Computed values

According to r²SCAN, a substitutional platinum impurity at the indium site (Pt_In) in bixbyite In2O3 (space group Ia-3) (charge q = +1, host site In (CN 6, d(In–O) = 2.18 Å)) (remark: such values missed their lab check, which had only other elements) has an In 3d ΔBE (initial state, defective minus perfect crystal, 6-atom average at 3.4 Å from the defect center) of 0.37 eV and an In 3d ΔBE (initial state, defective minus perfect crystal, 4-atom average at 3.8 Å from the defect center) of 0.38 eV.